DFT results

[HSE06 ΔSCF on r2SCAN geometries] ordered Hf0.5Zr0.5O2 (Pc), complex of a C substitutional on O and a Sr substitutional on Hf (C_O–Sr_Hf), polar orthorhombic phase, Hf and Zr in alternate (001) planes, charge -2, on the O site with 2 Hf at 2.12 to 2.24 Å and 2 Zr at 2.15 to 2.26 Å, atom: Sr with 7 O at 2.32 to 2.89 Å and 1 C at 2.54 Å, part of the defect (remark: such values missed their lab check, which had only other elements): core-level Sr 3d binding-energy shift (relative to Sr on Hf's site at charge -2) = 0.23 eV
[r2SCAN ΔSCF] monoclinic HfO2 (P21/c), Ba on Hf's site next to Sr on Hf's site, charge -2, on the O site with 3 Hf at 2.04 to 2.14 Å, atom: Sr with 7 O at 2.27 to 2.88 Å, part of the defect (remark: such values missed their lab check, which had only other elements): core-level Sr 3d binding-energy shift (relative to Sr on Hf's site at charge -2) = 0.76 eV, initial-state part of the Sr 3d shift (relative to Sr on Hf's site at charge -2) = 0.80 eV, final-state (screening) part of the Sr 3d shift (relative to Sr on Hf's site at charge -2) = -0.04 eV